Simulation summary

Within DFT-PBEsol, the (100) surface of ScPtPdZn (I-4m2) (6.1 Å film) is found to have an electron work function of 4.08 eV.
The (11-20) surface of LaPd2Ga (R-3m) (6.6 Å film) was studied in r2SCAN+SOC, where its electron work function equals 3.52 eV.
Within mBEEF, a (0001) slab of platinum telluride (Pt2Te) (P63/mmc, #194) (film thickness 13.0 Å) is found to have an electron work function of 5.06 eV.
Within DFT-HSE06, a (100) slab of SrNi2Si2N (I4/mmm, #139) (film thickness 9.5 Å) is found to have an electron work function of 3.36 eV.
The (101) surface of AuAg2S2 (I4/mmm) (7.2 Å film) was studied in vdW-DF-C09, where its electron work function equals 5.48 eV.
Within DFT-PBEsol, a (100) slab of intermetallic LuZnSn2 (P4/nmm, #129) (film thickness 8.5 Å) is found to have an electron work function of 3.97 eV.
A (100) slab of intermetallic Ta2RuPt (I4/mmm, #139) (film thickness 8.1 Å) was studied in DFT-HSE06, where its electron work function equals 4.58 eV.
A (11-20) slab of intermetallic Mg2PtAl (P63/mmc, #194) (film thickness 10.9 Å) was studied in HSE12, where its electron work function equals 4.32 eV.
The (11-20) surface of Ta2CN (P3m1) (4.8 Å film) was studied in DFT-r2SCAN, where its electron work function equals 3.74 eV.
A (110) slab of palladium germanide (Pd5Ge) (C2/m, #12) (film thickness 13.3 Å) was studied in DFT-r2SCAN, where its electron work function equals 5.00 eV.
Within DFT-r2SCAN, the (110) surface of ZrTi2Ru3 (P4/mmm) (4.4 Å film) is found to have an electron work function of 4.25 eV.
Within DFT (LDA), the (111) surface of Cu3Zn (Pm-3m) (6.3 Å film) is found to have an electron work function of 4.92 eV.
Within DFT-r2SCAN, a (110) slab of intermetallic AgCuSn (F-43m, #216) (film thickness 6.4 Å) is found to have an electron work function of 4.41 eV.
Within r2SCAN+SOC, a (010) slab of zirconium niobium nitride (Zr3NbN3) (Cmcm, #63) (film thickness 9.0 Å) is found to have an electron work function of 2.53 eV.
A (111) slab of intermetallic RhIn2 (Fm-3m, #225) (film thickness 10.9 Å) was studied in rMS-RPBEl, where its electron work function equals 3.94 eV.
Within DFT-PBEsol, the (110) surface of IrNi3CuAl5 (P4mm) (4.1 Å film) is found to have an electron work function of 4.80 eV.
Within HISS, a (11-20) slab of intermetallic PtNi3Al6 (P3m1, #156) (film thickness 4.1 Å) is found to have an electron work function of 4.71 eV.
Within DFT-PBEsol, a (100) slab of barium calcium silicide (BaCaSi) (Pnma, #62) (film thickness 8.4 Å) is found to have an electron work function of 3.51 eV.
Within DFT (LDA), a (010) slab of hafnium zirconium titanium nitride (Hf2ZrTiN2) (Amm2, #38) (film thickness 7.5 Å) is found to have an electron work function of 3.79 eV.
A (11-20) slab of intermetallic ZrAuIn (P63mc, #186) (film thickness 9.1 Å) was studied in DFT (LDA), where its electron work function equals 4.64 eV.
A neutral tantalum vacancy defect (v_Ta) (14-fold site) in a sheet of tantalum selenide (Ta2Se) (supercell of 54 atoms) was studied in r2SCAN+SOC (remark: doubtful), where its electron work function equals 3.80 eV.
Within DFT-PBEsol, a (100) slab of intermetallic Fe4Pt2Pd2Ni (C2/m, #12) (film thickness 10.7 Å) is found to have an electron work function of 4.58 eV.
Within GAM, the (10-10) surface of ZrNi2Sn (P63/mmc) (11.0 Å film) is found to have an electron work function of 3.60 eV.
Within DFT-r2SCAN, the (10-10) surface of Hf6GaSb2 (P-62m) (6.5 Å film) is found to have an electron work function of 3.97 eV.
A (110) slab of Heusler NbNi2Ga (Fm-3m, #225) (film thickness 4.2 Å) was studied in DFT-PBEsol, where its electron work function equals 4.67 eV.
Within MVS, a (100) slab of strontium ruthenium iridium silicide (SrRuIrSi2) (I-4m2, #119) (film thickness 6.2 Å) is found to have an electron work function of 3.88 eV.
A nanosheet of hafnium tantalum vanadium sulfide (HfTaV2S8) (P2/m, #10) (1 layer thick) was studied in HSE06+D3(BJ) (remark: doubtful: this k-mesh is coarse for a metal), where its electron work function equals 6.24 eV.
Within vdW-DF-C09, the (010) surface of MgPd3P (P21/m) (5.9 Å film) is found to have an electron work function of 4.16 eV.
Within DFT-r2SCAN, a (11-20) slab of V4N2PAs (P-6m2, #187) (film thickness 4.5 Å) is found to have an electron work function of 4.47 eV.
Within DFT-r2SCAN, a (11-20) slab of intermetallic YRh2PdGa4 (R-3m, #166) (film thickness 10.5 Å) is found to have an electron work function of 4.42 eV.
A (11-20) slab of hafnium zirconium boride (HfZrB4) (P6/mmm, #191) (film thickness 7.9 Å) was studied in HISS+SOC, where its electron work function equals 4.25 eV.
Within DFT (LDA), a (001) slab of Hf3Nb2C3N2 (I4/mmm, #139) (film thickness 11.3 Å) is found to have an electron work function of 3.77 eV.